Simulation summary

MgO2Zn (P3m1) | rigid-ion Morse (force field) | elastic constant C44: 40.75 GPa | Poisson's ratio (Hill average): 0.382 | longitudinal speed of sound in a polycrystal: 6.484 km/s | transverse speed of sound in a polycrystal: 2.838 km/s | elastic Debye temperature: 418.6 K
wurtzite TeZn (P6_3mc) | MACE-MPA-0 (machine-learned potential) | elastic constant C44: 17.80 GPa | Poisson's ratio (Hill average): 0.306 | longitudinal speed of sound in a polycrystal: 3.729 km/s | transverse speed of sound in a polycrystal: 1.971 km/s | elastic Debye temperature: 211.2 K [lab value: TeZn (F-43m): Poisson's ratio = 0.3, longitudinal speed of sound = 3.8 km/s (298 K), Debye temperature = 223.2 K (0 K value from elastic constants)]
Zn4GeSiO8 (I-4) | SevenNet-l3i5 (machine-learned potential) | elastic constant C44: 60.32 GPa | Poisson's ratio (Hill average): 0.350 | longitudinal speed of sound in a polycrystal: 6.163 km/s | transverse speed of sound in a polycrystal: 2.961 km/s | elastic Debye temperature: 430.5 K
Fe (Fm-3m) | SCAN | elastic constant C44: 318.0 GPa | Poisson's ratio (Hill average): 0.251 | longitudinal speed of sound in a polycrystal: 8.189 km/s | transverse speed of sound in a polycrystal: 4.723 km/s | elastic Debye temperature: 728.7 K [lab value: Fe (Im-3m): longitudinal speed of sound = 5.95 km/s (polycrystal, electrolytic); Fe (phase not stated): Debye temperature = 467 K (calorimetric, approximate high-temperature limit); Fe (α, Im-3m): Poisson's ratio = 0.28 (293 K), transverse speed of sound = 3.24 km/s (298 K)]
Li3Pb (Fm-3m) | GGA-PBE | elastic constant C44: 31.86 GPa | Poisson's ratio (Hill average): 0.236
AlBC2Na2 (P-6m2) | PET-MAD-S 1.6 (machine-learned potential) | elastic constant C44: 33.57 GPa
β′-AgMg | GGA-PBE | elastic constant C44: 48.91 GPa | Poisson's ratio (Hill average): 0.311 | longitudinal speed of sound in a polycrystal: 4.130 km/s | transverse speed of sound in a polycrystal: 2.163 km/s | elastic Debye temperature: 272.3 K [lab value: C44 = 49.4 GPa (beta', single crystal, 200 K)]
wurtzite CdO | DFT-LDA | elastic constant C44: 17.56 GPa | Poisson's ratio (Hill average): 0.436 | longitudinal speed of sound in a polycrystal: 4.396 km/s | transverse speed of sound in a polycrystal: 1.476 km/s | elastic Debye temperature: 200.9 K [lab value: CdO (NaCl structure, Fm-3m): Debye temperature = 255 K (diffraction, neutral-atom scattering factors, X-ray Debye-Waller factors)]
AlCuPt6 (P4/mmm) | MACE-MPA-0 (machine-learned potential) | elastic constant C44: 107.5 GPa | Poisson's ratio (Hill average): 0.345 | longitudinal speed of sound in a polycrystal: 4.258 km/s | transverse speed of sound in a polycrystal: 2.071 km/s | elastic Debye temperature: 281.6 K
Cd5Sn (R32) | PET-OMat-S (machine-learned potential) | elastic constant C44: 0.49 GPa
Sc2In2AlN5 (R3m) | PET-OMat-S (machine-learned potential) | elastic constant C44: 102.4 GPa
L12 AuCu3 (Pm-3m) | AM05 | elastic constant C44: 94.26 GPa | Poisson's ratio (Hill average): 0.344 | longitudinal speed of sound in a polycrystal: 4.524 km/s | transverse speed of sound in a polycrystal: 2.205 km/s | elastic Debye temperature: 315.8 K [lab value: C44 = 66.3 GPa (fcc, single crystal, ordered), Debye temperature = 284 K]